DFT results

InSb (space group F-43m), 1/2[1-10](111) slip, shuffle plane, 3% compression along the slip-plane normal, work done against that constant stress included | LDA on r2SCAN geometries (remark: not checked against measurements) | unstable stacking energy, atoms relaxed only perpendicular to the fault plane 624 mJ/m²
a-SiO2 (4.1 OH/nm²), reaction O-H* + Ru(C6H6)(chd) → O-Ru(C6H6)(chd·H)* (Ru(C6H6)(chd) = (benzene)(1,3-cyclohexadiene)ruthenium) at a full inhibitor layer of (dimethylamino)trimethylsilane (bound by SiMe3(NMe2) + H* → SiC3H9* + C2H7N; 2.8 per nm²), 1.45 nm² surface unit cell, gas-phase pressure of 10 Pa | transition-state theory on optB88-vdW//r2SCAN+rVV10 (remark: not checked against measurements; a spectator ligand has slipped on or left its metal; one patch of a glass that a learned potential made; the slab has a lower form; with estimated vibrations) | activation energy of the reaction from the adsorbed state, from the local Arrhenius slope at 250 °C 3.36 eV | log10 of the first-order rate constant for reaction of the adsorbed species, in s⁻¹, at 250 °C -19.9 | log10 of the back-reaction rate constant in s⁻¹ at 250 °C 10.1 | log10 of the forward rate per site in s⁻¹ at 250 °C, ignoring the reverse reaction -26.5
the gas-phase dissociative electron attachment e⁻ + AsH2(NHMe) → AsH(NHMe) + H⁻ | PBE0-D3(BJ)//ωB97X-D3(BJ) (remark: not checked against measurements) | 0 K thermochemical threshold energy 2.20 eV
amorphous HfO2 with 6.7 OH per nm², reaction O-H* + HfCp2Cl2 → O-Hf(C5H5)2Cl* + HCl (HfCp2Cl2 = dichlorobis(cyclopentadienyl)hafnium) at a full inhibitor layer of acetic acid (bound by AcOH + OH* → C2H3O2* + H2O; 6.7 per nm²), less one molecule per cell,, 1.19 nm² cell | HSE06-D3(BJ)//r2SCAN+rVV10 (remark: not checked against measurements; a lower path may exist; a surface atom is drawn up, over an unknown barrier; an unconfirmed saddle; one patch of a glass that a learned potential made) | TS energy relative to separated reactants 1.42 eV | activation energy Ea referenced to the adsorbed state 2.24 eV | ETS(inhibited) − ETS(uninhibited), each at its best site 2.22 eV
amorphous oxide of In and Zn in the atomic ratio 1:5, O atom (bonded to 1 In and 3 Zn; 3.65 Å from the defect) at an O vacancy (charge 0; the missing O was bonded to 4 Zn; nearest metals Zn at 1.7 Å, Zn at 1.9 Å, Zn at 2.1 Å, Zn at 2.8 Å and Zn at 2.9 Å) | DFT (r2SCAN) (remark: not checked against measurements; a learned potential made the glass; it may ionize in a larger cell; with the core hole its sign may differ) | ΔEB(O 1s, initial state) with respect to the pristine-film O average 0.18 eV | initial-state O 1s core-level shift (CLS) from the same atom's binding energy in the pristine structure -0.07 eV
bare α-Al2O3(0001), surface Al atom (bonded to 3 O, and to N of the adsorbate; 0.4 Å above the adsorbate-free surface's top heavy atom) beside intact adsorbed SiH3(NiPr2), coverage 0.73 per nm² | HSE06 ΔSCF on r2SCAN+rVV10 geometries (remark: its lab check passed, but had no case like this; its calibration, in a metal, may not carry over; at best metastable, as a reacted form is lower) | EB(Al 2p3/2) (adsorbate-free surface E_vac = 0, calibrated to one experimental line) 78.19 eV
O substituting for one Al atom at a depth of 4.4 Å in Al/Ir-terminated IrAl(110), off-site relaxation of O | BEEF-vdW on rescaled rev-vdW-DF2 geometries (remark: the same calculation in rev-vdW-DF2 missed its lab check on pure metals; a whole plane shifted sideways, so it may depend on the slab's size) | formation energy of substitutional O on the Al site relative to H2O(g) − H2(g) and Al(s) 5.74 eV
gaseous NO3, name: the neutral radical of the nitrato ligand | B2GP-PLYP-D3(BJ)//ωB97X-D3(BJ) (remark: not checked against measurements) | ionization energy without geometry relaxation 13.29 eV | adiabatic ionization energy (cation is a weakly bound complex of fragments) 11.19 eV | vertical first electron affinity 3.65 eV | vertical detachment energy (VDE) of the anion 3.85 eV
Si0.5Ge0.5(100)-(2×1):Cl (one Cl per dimer atom), etch step (*Ge)SiCl3 → *GeCl + SiCl2(g) (SiCl2 leaving; once the site has reacted with 2 Cl2), at the Si that starts bonded to Cl at 2.07, Cl at 2.07, Cl at 2.08, Cl at 2.69 and Ge at 2.55 Å, whose 2.07 Å bond breaks, whose 2.55 Å bond breaks, 1.22 nm² cell | r2SCAN+rVV10 (remark: includes the strain of a crowded layer; may include the relief of strain in an etched pit; one random arrangement of the alloy; other bonds change too) | post-reaction outward dipole of the simulation cell minus that of the pre-reaction surface (any gas-phase product excluded) 0.00 e Å
the aqueous cleavage of the Si-Ge bond of SiH2(GeH3)-GeH3 (a cluster model of SiGe) by H2F3⁻, 3 further explicit waters, etchant at 1 mol/L, associative path | ωB97M-V/SMD//B3LYP-D4 (remark: this method missed its lab check) | Gibbs free energy of association of the separated reactants into the reactant complex at 25 °C 28.9 kJ/mol | Gibbs activation energy ΔG‡ of TS1 measured from the separate reactants (2 H transfers with formation of the Si-F bond, 25 °C) 68.7 kJ/mol | ΔG for forming the first intermediate, an adduct, from the separate reactants at 25 °C 56.2 kJ/mol | second-intermediate free energy referenced to the free reactants (bond broken, entering group bonded to the centre, 25 °C) 79.1 kJ/mol | Gibbs energy ΔG of transition state 3 (involving 4 hydrogen transfers) at 25 °C referenced to the reactants at infinite separation 89.0 kJ/mol | Gibbs free energy of the product complex relative to the separated reactants at 25 °C -49.0 kJ/mol
the gas-phase reaction AlMe2(OiPr) → AlMe(OiPr) + Me | PBE0-D3(BJ) | reactant Al-C distance to the leaving group 1.952 Å | total Wiberg-Mayer bond index to the leaving ligand 0.81 | relaxed bond stiffness (inverse compliance) of the bond being cleaved 229 N/m | total Bader charge of the departing ligand in the reactant complex -0.76 e | electronic dissociation energy to frozen fragments 384 kJ/mol
amorphous 2:1:1 indium-gallium-zinc oxide, H atom (neighbours Zn at 1.70 Å (which has 3 O), In at 2.08 Å (5 O), In at 2.17 Å (4 O); nearest O at 2.59 and 2.66 Å) at an O vacancy holding one H (charge +1; as H on metal; the missing O was bonded to 3 In and 1 Zn; nearest metals Zn at 1.9 Å, In at 2.2 Å, In at 2.4 Å, In at 2.6 Å and In at 3.5 Å) | DFT (r2SCAN) (remark: such values missed their lab check, which had only other elements; a learned potential made the glass) | quadrupolar coupling C_Q(²H) 0.043 MHz | electric field gradient asymmetry parameter 0.56
Al3Sc (space group Pm-3m) | RPBE on rescaled r2SCAN geometries (remark: not checked against measurements) | area-normalized bulk ballistic conductance G_bal/A along [011] at 300 K 0.562 ×10¹⁵ S/m²
wurtzite AlN with Yb on 33.3% of the cation sites, stress-free, one quasi-random Al32Yb16N48 cell | hybrid DFT (HSE06) (remark: the same calculation in r2SCAN+rVV10 missed its lab check) | piezoelectric coupling coefficient kt^2 16.0 %
Pca2₁ Hf0.5Zr0.5O2 with 6.25% Gd on cation sites, compensated by vacancies on 1.56% of O sites, (111) thin film under -2% biaxial strain, one quasirandom Hf15Zr15Gd2O63 supercell | DFT (r2SCAN) (remark: not checked against measurements; 4f levels left out) | calculated band-gap energy (counting any defect levels) 3.83 eV
gas-phase dissociation SiF2(SMe) → SiF(SMe) + F | CCSD(T)//ωB97X-D3(BJ) (remark: not checked against measurements) | bond cleavage energy at 0 K 4.61 eV
W(110) (clean surface), reaction [CH2O]* + Mo(NtBu)2(NMe2)2 → NMe2* + [CH2O]Mo(NtBu)2(NMe2)* (Mo(NtBu)2(NMe2)2 = bis(tert-butylimido)bis(dimethylamido)molybdenum) at a full inhibitor layer of trimethoxy(propyl)silane (bound by Si(nPr)(OMe)3 → SiC5H13O2* + CH2O* + ½ H2; 2.0 per nm²), less one molecule per cell,, 1.48 nm² surface unit cell, gas-phase pressure of 10 Pa | transition-state theory on optB88-vdW//r2SCAN+rVV10 (remark: not checked against measurements; an unconfirmed saddle; the reference layer relaxed to a lower form; with estimated vibrations) | log10 of the first-order rate constant for reaction of the adsorbed species, in s⁻¹, at 250 °C 3.6
regular Ga-O bond near the interface of Al2O3 on Ga-terminated GaAs(001), 0.6 Å into the amorphous Al2O3 from interface 1, the upper cation-terminated (001) face of GaAs against Al2O3, total charge 0, reaction: Ga-O + H2 → Ga-H + H-O | DFT (r2SCAN) (remark: one path at one site in one model; not checked against measurements) | ΔE‡ (forward) 0.91 eV | activation energy of the reverse reaction 0.42 eV | energy of the final state relative to the initial state 0.50 eV
4H-SiC, F-vacancy pair (F_C–V_Si), hexagonal Si site plus cubic (k) C site, M(q = +2) = 1 μ_B, M(q = +1) = 2 μ_B | hybrid DFT (HSE06) (remark: may be a broken-symmetry spin state; such energies were too low in their lab check) | vertical luminescence energy for conduction-band electron capture, initial defect charge +2 2.12 eV | vertical photoionization energy for electron emission from charge state +1 2.67 eV | vertical emission energy for radiative hole capture at charge state +1 0.47 eV | vertical valence-band-to-defect transition energy, initial charge +2 1.02 eV
Al0.75Sc0.25N (wurtzite), Zr content 6.25% of cation sites, compensating cation vacancies 2.08% of cation sites, stress-free, single Al32Sc12Zr3N48 special quasirandom structure, lowest-barrier path found without constraints for polarization reversal in 48 formula units | r2SCAN+rVV10 (remark: not checked against measurements) | energy barrier for polarization reversal 53.1 meV per formula unit
gaseous Ru(EtCp)(CO), name: carbonyl(ethylcyclopentadienyl)ruthenium | PBE0-D3(BJ)//ωB97X-D3(BJ) (remark: not checked against measurements) | ionization energy without geometry relaxation 6.49 eV | IE_ad 6.29 eV | vertical first electron affinity 0.90 eV | adiabatic electron affinity 1.17 eV | vertical detachment energy (VDE) of the anion 1.32 eV
InGaZnO4 (space group P2/m), F-N pair (F_O–N_O), cations ordered, energetically most favourable configuration at each charge | DD-r2SCAN (remark: its two charges lie on unlike sites or axes; not checked against measurements) | (+/0) charge transition level above the VBM 2.21 eV | pressure coefficient of ε(+1/0) − EV -22 meV/GPa | pressure dependence of the (+1/0) level depth below EC, d(EC − ET)/dP 45 meV/GPa
the hcp Re(0001) / fcc Rh(111) junction, listed from the bottom up, strained by up to 1.3%, close-packed rows parallel | PBEsol + spin-orbit coupling + Landauer transport (remark: the same calculation in r2SCAN missed its lab check; an idealized interface) | area-specific resistance 1.68 fΩ m² | 1 − T̄ for electrons incident from the lower Re (T̄ = mean transmission probability) 62.8 % | average reflection probability R for electrons incident from the upper Rh side 79.9 % | Landauer conductance per unit area 0.4260 ×10¹⁵ S/m²
amorphous-phase ZrF4, reaction Zr* + 4 F* + 3 Al(CH3)3(g) → Zr vacancy + ZrF(CH3)3(g) + 3 AlF(CH3)2(g) at a top Zr atom (originally bonded to 6 F), surface area of 1.39 nm² per cell | HSE06-D3(BJ)//r2SCAN+rVV10 (remark: r2SCAN+rVV10 missed its lab check on which materials etch; one site of one small amorphous model) | overall reaction energy per atom removed 3.68 eV
SrPt2Cd4 (space group P4_2/mnm), cell and coordinates from the r²SCAN meta-GGA | DFT-PBEsol | ρλ along the a axis at constant λ 17.1 ×10⁻¹⁶ Ω m² | product of bulk resistivity and electron mean free path for current along c, with constant mean free path 11.9 ×10⁻¹⁶ Ω m² | ρλ product (constant mean free path, from the direction-averaged conductivity) 14.9 ×10⁻¹⁶ Ω m²
InP (space group F-43m), Sb substituting for P at an intrinsic stacking fault (ISF) on (111), defect charge of 0 | PBEsol on rescaled r2SCAN geometries (VASP) (remark: not checked against measurements) | ΔE_seg (site adjacent to the fault plane, nearest position, negative = segregation favored) -0.005 eV
thermal ALD cycle Rh(CH2CHCH2)3 → purge → AlH(CH3)2 → purge for RhAl on the Al/Rh-terminated (110) surface of RhAl, doses: 10 Pa for 2 s then 100 Pa for 10 s, with 5 s purges | a mean-field microkinetic model on rev-vdW-DF2 (worse than guessing on published processes) (remark: this model missed its lab check; the model has no sink for the precursor's carbon, so any that stays limits growth; no growth of RhAl, with solid C favoured; that may be false, as this functional puts deposition too far uphill) | net Al deposition per ALD cycle at 100 °C 0.00 atoms/nm² | net Rh deposition per ALD cycle at 100 °C 0.00 atoms/nm²
diamond-cubic Ge (space group Fd-3m), C on Ge's site, neutral, 1e20 defects/cm³, 300 K, relaxation-time approximation | HSE06 (partly with r2SCAN force constants) + T-matrix and Boltzmann transport (remark: the same calculation in r2SCAN missed its lab check) | cut-off frequency below which phonon modes account for 50% of the lattice heat conduction 1.2 THz | phonon mean free path at 50% cumulative thermal conductivity 760 nm
initially bare TiN(100), then modified (N replaced by 3 Cl: 2.8 per nm²), recoil ejection of Cl from the surface, Cl recoil perpendicular to and away from the surface, outermost site, 2 Cl–Ti surface bonds, cell area 0.71 nm², 0 K | PBEsol on r2SCAN geometries (remark: not checked against measurements) | rigid dissociation energy for loss of neutral Cl (no atoms relaxed) 5.18 eV
amorphous 5:1:3 indium-gallium-zinc oxide, Zn atom (bonded to 4 O at 1.94 to 2.03 Å), quenched structure 3, no defects | DFT (r2SCAN) (remark: such values missed their lab check; a learned potential made the glass) | ⁶⁷Zn quadrupole coupling C_Q (eQV_zz/h) 20.9 MHz | electric field gradient asymmetry parameter 0.20
CoSi (space group P2_13), self-supporting film (orientation (111), thickness 0.51 nm), asymmetric slab of 8 atomic layers, Co-terminated top surface cut 0.71 Å above the next Si layer, T = 300 K, transport along [1-21] | PBEsol on rescaled r2SCAN geometries (remark: not checked against measurements; a lower magnetic state may have been missed; functionals differ widely on its moments) | Sharvin conductance per unit width 2.67 G₀/nm | specific ballistic conductance Gb/A 0.409 ×10¹⁵ S/m² | ballistic conductance per unit area normalised by its bulk value 5.32 | conductivity relative to bulk at the same constant relaxation time 3.87 | majority-spin fraction of the ballistic conductance 44 %
ReGa3 (space group P4_2/mnm), cell and coordinates from the r²SCAN meta-GGA | DFT-PBEsol | ⟨vF⟩ 2.26 ×10⁵ m/s